DFT-r2SCAN predicts that SrPdP in No. 187 has a density of states at the Fermi level of 0.40 per eV per atom.
DFT-r2SCAN gives V3C2As in P63/mmc a density of states at the Fermi level of 0.65 per eV per atom.
DFT-r2SCAN gives MgCu5 in No. 12 a density of states at the Fermi level of 0.29 per eV per atom.
DFT-r2SCAN gives Ag4AuF in P4/mmm a density of states at the Fermi level of 0.20 per eV per atom.
DFT-r2SCAN predicts that BaPtSn2 in R-3m has a density of states at the Fermi level of 0.35 per eV per atom.
DFT-r2SCAN gives Sc4SiTe3 in P2/c a density of states at the Fermi level of 0.46 per eV per atom.
DFT-r2SCAN gives Zr6TiIn5 in P2/m a density of states at the Fermi level of 0.71 per eV per atom.
DFT-r2SCAN predicts that Co2Ni3Pd in R-3m has a density of states at the Fermi level of 0.95 per eV per atom.
DFT-r2SCAN predicts that Y3Mg2RhIr2Sn in No. 38 has a density of states at the Fermi level of 0.59 per eV per atom.
DFT-r2SCAN gives LaAu4Al8Si in No. 139 a density of states at the Fermi level of 0.25 per eV per atom.
DFT-r2SCAN predicts that Sc2Al in No. 194 has a density of states at the Fermi level of 0.90 per eV per atom.
DFT-r2SCAN gives Ce2Ru2Sn in No. 65 a density of states at the Fermi level of 0.70 per eV per atom.